First-principles data

amorphous InGaZnO4, Ga atom (bonded to 5 O; 3.36 Å from the defect) at interstitial H (charge -1; as H on metal; nearest metals In at 1.8 Å, In at 1.8 Å, Ga at 2.7 Å, Ga at 3.1 Å and In at 3.2 Å); HSE06 on r2SCAN geometries (remark: such values missed their lab check; a learned potential made the glass; usually not the lowest form at this charge); quadrupole interaction constant C_Q of the ⁷¹Ga nucleus 20.2 MHz